r2SCAN+rVV10 with HSE06 band edges gives I-42m Cu2CdSnTe4(101) on Pnma BaH2(100) a VBO (Cu2CdSnTe4 relative to BaH2) of 1.50 eV and a CBO (Cu2CdSnTe4 relative to BaH2) of -1.87 eV.
HSE06 with spin–orbit coupling predicts that the interface of InP with In0.875Ga0.125As0.125P0.875, pseudomorphic on InP(001) has a CBO (In0.875Ga0.125As0.125P0.875 relative to InP) of -0.049 eV, a VBO (InP relative to In0.875Ga0.125As0.125P0.875) of -0.096 eV, a computed band gap of InP of 1.384 eV and a computed band gap of In0.875Ga0.125As0.125P0.875 of 1.239 eV.